Formula & Space group & System & observed & Functional & Remark & Result \\
\hline
HfCuSiP & #129 & - & - & r2SCAN+rVV10 & - & density of states within about 0.2 eV of the Fermi level 0.154 states/eV per atom \\
MgCd2HgTe4 & P2/m & - & - & PET-OMat-S (machine-learned potential) & - & formation energy -0.33 eV/atom \\
Au$_{3}$Co$_{2}$NiO$_{6}$ & #12 & - & - & AM05 & not the ground state; doubtful: it includes the strain energy of another functional's geometry & energy of mixing from AuCoO2 and AuNiO2 in the R-3m structure 4.132 meV/atom \\
RhCuTe4 & P2/m & at 8 GPa & - & DFT (PBEsol) & - & lowest optical phonon at the zone centre (negative if imaginary) 80.41 cm⁻¹ \\
Sn$_{3}$PbSi$_{2}$ & #44 & - & - & DFT (PBEsol) & - & elastic Debye temperature 225.5 K \\
In$_{2}$Ga$_{2}$S$_{3}$Se & #160 & +2% biaxial strain in the (0001) plane, other dimensions held & - & HSE06+D3(BJ) & - & calculated smallest direct gap 1.371 eV; energy relative to the unstrained cell 7.154 meV/atom; mean in-plane stress, positive in tension 2.303 GPa \\
Ge$_{3}$Pb$_{5}$ & #215 & - & - & DFT (r2SCAN) & - & density 7.588 g/cm³; mean distance to the nearest neighbour 2.796 Å; lattice constant a 6.498 Å; mean distance from the Pb site to its 4 nearest neighbours 2.839 Å \\
AgNCO & #63 & +1.6% biaxial strain in the (010) plane & - & rVV10 & without LO-TO splitting & highest zone-center phonon frequency 2084 cm-1 \\
YLaAgCu & #216 & - & - & PET-OMat-S (machine-learned potential) & - & lowest optical phonon at the zone centre (negative if imaginary) 60.57 cm⁻¹ \\
IrSbTe & #198 & - & a = 6.397 Å (pyrite type, 298 K, ordered), density 11.2 g/cm³ (pyrite type, 298 K, ordered, X-ray density) & hybrid DFT (HSE06) & - & lattice constant a 6.407 Å; density 11.15 g/cm³; mean distance to the nearest neighbour 2.651 Å; mean distance from Ir to its 6 nearest neighbours 2.655 Å \\
WRuCoCu & #47 & - & - & DFT (LDA) & doubtful: it includes the strain energy of another functional's geometry & formation energy 0.10 eV/atom \\
Mg5S4Te & I-4m2 & +2.25% biaxial strain in the (001) plane & - & DFT (LDA) & - & volume 24.2 Å³/atom \\